| Crystal | System | Theory | Remark | Result |
|---|---|---|---|---|
| SH⁻ formation from Ge(SH)2 by gas-phase DEA with loss of neutral Ge(SH) | - | r2SCAN-D4//ωB97X-D3(BJ) | not checked against measurements | thermochemical reaction threshold ΔE(0 K) 1.05 eV |
| unsupported 6-cation-layer ZrO2 (110) slab cleaved from the tetragonal P42/nmc phase | each surface loses 1 O per 26 Å² cell and gains 2 Cl per O lost, hkl referred to a 3.6 × 3.6 × 5.2 Å cell | r2SCAN+rVV10 | not checked against measurements; it may have no barrier to the lower form; only metastable | mean bond distance from Cl to its 2 nearest-neighbor cations at the surface where the vacuum level is higher 2.61 Å; average partial charge (Bader) of Cl with cation coordination number 2 at the higher-vacuum-level termination -0.65 e; mean bond distance from O to its 2 nearest-neighbor cations at the surface where the vacuum level is higher 1.90 Å; average partial charge (Bader) of O with cation coordination number 2 at the higher-vacuum-level termination -1.13 e; mean bond distance from O to its 4 nearest-neighbor cations at the surface where the vacuum level is higher 2.21 Å; average partial charge (Bader) of O with cation coordination number 4 at the higher-vacuum-level termination -1.37 e |
| beta-trisilicon tetranitride | Re(Si) center, lowest-energy configuration for each charge state | HSE06 | not checked against measurements | V_rel (q = 0) 7.7 Å3 |
| HfO2(-111) (monoclinic phase, bare surface) | ligand transfer O* + PCl3 → O-PCl2* + Cl*, which hands Cl to a top Hf atom (originally bonded to 6 O), simulation cell with a 1.31 nm² cross-section parallel to the surface | r2SCAN+rVV10 | the ligand ends on another atom | Cl-Hf distance in the product between the atoms that were meant to bond 5.44 Å; r(P–O) for the newly formed bond, product 1.57 Å |
| the gas-phase dissociative ionization e⁻ + GeMe3(OCH2CF3) → GeMe3 + OCH2CF3⁺ (rearranged) + 2 e⁻ | - | PBE0-D3(BJ)//ωB97X-D3(BJ) | not checked against measurements | thermochemical reaction threshold ΔE(0 K) 11.92 eV |
| Ta(NMe2)5 adsorbed on chlorinated rutile TiO2(110), with 2.6 terminal Cl and 2.6 bridging Cl per nm² | molecularly adsorbed at 0.87 per nm² | r2SCAN+rVV10 | the gap nearly closes, so it's sensitive to the cell and method | shortest interfacial Ta-Cl bond, adsorbate Ta to substrate Cl 2.91 Å; largest change in tantalum-nitrogen bond length on adsorption 0.106 Å; largest change in carbon-hydrogen bond length on adsorption 0.010 Å |
| amorphous indium gallium zinc oxide with an atomic ratio of In:Ga:Zn = 5:1:6 | O atom (neighbours In at 2.14 Å (which has 5 O), In at 2.14 Å (5 O), In at 2.20 Å (5 O), Zn at 2.33 Å (4 O); 2.58 Å from the defect) at an O vacancy holding two H (charge 0; as two H on metals; the missing O was bonded to 3 In; nearest metals In at 2.0 Å, In at 2.4 Å, In at 2.5 Å, In at 2.6 Å and In at 3.1 Å) | r2SCAN ΔSCF | not checked against measurements; a learned potential made the glass; includes a lasting rearrangement of the glass | O 1s core-level binding energy shift relative to the O average in the defect-free film 0.03 eV |
| near-interface Si_C defect in SiO2/4H-SiC(1-100) | z = 0.2 Å into a-SiO2 (z = 0 at interface 1), bonding neighbors: 1 O, 3 Si | r²SCAN | one site in one model; one charge is only metastable; the same calculation in HSE06 missed its lab check | trap energy ET − EV for the 0/-1 transition, with EV of 4H-SiC 3.10 eV; trap energy ET − EV for the -1/-2 transition, with EV of 4H-SiC 3.53 eV |
| cleavage of hydrogen from surface-bound CH3C(CH3)NCCH2, with CH3C(CH2)NCCH2 and H both staying adsorbed, on NiSi2(111) terminated by silicon | - | harmonic transition-state theory on RPBE//rev-vdW-DF2 | - | log10 of the forward rate constant in s⁻¹ at 200 °C 3.8; log10 of the forward rate constant in s⁻¹ at 300 °C 5.2; log10 of the forward rate constant in s⁻¹ at 400 °C 6.2; lg(k_rev/s⁻¹) at 300 °C, site-normalised, unit coverages 6.0 |
| perovskite modification of BaSnO3 | film orientation: (001), biaxial strain: 0%, SG: I4/mcm, axes: pseudocubic, a ≤ b | PBEsol | the same calculation in PBEsol on the r2SCAN+rVV10 structure missed its lab check; its symmetry isn't settled; the gap is narrow, which makes responses unsure | electronic contribution to the permittivity along a 4.97; b-axis optical permittivity 4.99; ε^∞_cc 4.99 |
| gas-phase ion-pair formation e⁻ + TiCl4(OMe2) → TiCl3(OMe2)⁺ + Cl⁻ + e⁻ | - | r2SCAN-D4//ωB97X-D3(BJ) | not checked against measurements | thermochemical reaction threshold ΔE(0 K) 6.75 eV |
| Σ29 (423)[11-2] symmetric tilt grain boundary in CsCl-type RhAl | - | r²SCAN | - | r_void,max (void center to nearest nucleus) 2.16 Å |